Computed values

Si0.5Ge0.5(100)-(2×1), with one H on each dimer atom versus amorphous SiO2 with 4.1 OH per nm², initial uptake of tricarbonyl(trimethylenemethane)ruthenium with no inhibitor, P_prec = 10 Pa by transition-state theory on optB88-vdW//r²SCAN+rVV10 (no better than guessing on published processes) (remark: r2SCAN+rVV10 missed its lab check on sticking probabilities; first steps on ideal surfaces, not a film's selectivity; one patch of a glass that a learned potential made; the limits are for a further step that takes 1 s or no time; the reference surface relaxed to a lower form; the slab has a lower form; this approach missed its lab check on selectivity; uptake on H-terminated SiGe is rough) => lower limit of the log10 uptake rate ratio (H-terminated SiGe to SiO2) at 250 °C -9.1, lower limit of the log10 uptake rate ratio (H-terminated SiGe to SiO2) at 350 °C -7.5, high end of the range of log10 uptake rate ratios for H-capped SiGe over SiO2 at 250 °C -6.9, high end of the range of log10 uptake rate ratios for H-capped SiGe over SiO2 at 350 °C -3.6